Computed values

Calculations on diffusion of the pair of substitutional Al and a vacancy on Ta sites along the (11-21) twin boundary in WC-type TaN with r²SCAN (remark: not checked against measurements; not relaxed in its magnetic state) yield a segregation energy referenced to the identical defect in bulk TaN (negative values favor segregation) of -2.18 eV.